| Crystal | Space group | Case | Theory | Remark | Electron effective mass m* [m_0] |
|---|---|---|---|---|---|
| W2MoS6 | Cm | nanosheet, 2 layers | DFT-PBE | - | 0.35 |
| SnZnO3 | C2/m | - | DFT-PBEsol | - | 0.14 |
| SnZnNa2O4 | C2/m | - | DFT-PBEsol | - | 0.30 |
| ordered RbCl0.5I0.5 | P4/mmm | - | DFT-r2SCAN | - | 0.34 |
| Si2Se3S | C2 | - | PBE+D3 | - | 0.49 |
| SnSiGeC3 | Cm | - | TPSS | doubtful | 0.31 |
| SnGe2SeTe2 | P3m1 | - | DFT (LDA) | doubtful: the gap is so narrow that the bands may be inverted | 0.19 |
| SnGeSi4 | Cm | - | WC | doubtful: the gap is so narrow that the bands may be inverted | 0.26 |
| Hf3ZrSe8 | - | sheet | rev-vdW-DF2 | doubtful | 0.34 |
| InGaAlN3 | P3m1 | - | DFT-PBE | - | 0.12 |
| Al3In3SbAs4P | Cm | - | DFT-PBEsol | - | 0.07 |
| BaSrZr2O6 | Amm2 | - | DFT-PBE | - | 0.56 |
| Mg3SeO6 | R-3 | - | DFT-PBEsol | - | 0.50 |
| Na4H3F | Pm-3m | - | DFT-PBEsol | - | 0.46 |
| InGa2AlO6 | Cm | - | r2SCAN+D4 | - | 0.29 |
| Bi3SbSeTe5 | Cm | nanosheet, 2 layers | r2SCAN+D3(BJ) | - | 0.12 |